{"formula": "SnNi3Ge2", "sg": "P6/mmm", "xc": "GGA-PBEsol", "calculated band gap [eV]": 0.00}
{"formula": "AuGaSSe", "sg": "I2_12_12_1", "xc": "HSE", "calculated band gap [eV]": 0.77}
{"formula": "GaAlSe3", "sg": "Cc", "xc": "MVS", "calculated band gap [eV]": 2.58}
{"formula": "PtAg2Cu3", "sg": "P-6m2", "xc": "HSE", "calculated band gap [eV]": 0.00}